Computed values

| Crystal | System | Theory | Remark | Formation energy w.r.t. SiH4(g) + H2(g) [eV] | Adsorption energy difference from the bare surface (positive if weaker) [eV] |
|---|---|---|---|---|---|
| SiH3SiH2 adsorbed on a silicon-terminated TaSi2(10-12) slab precovered with 6.5 iodine atoms per nm² | supercell area of 1.53 nm² | optB88-vdW//rev-vdW-DF2 | the same calculation in rev-vdW-DF2 missed its lab check on clean surfaces; the surface itself rearranges; an adsorbed state may be short-lived; the search may have missed a lower arrangement of the layer | 0.75 | 1.75 |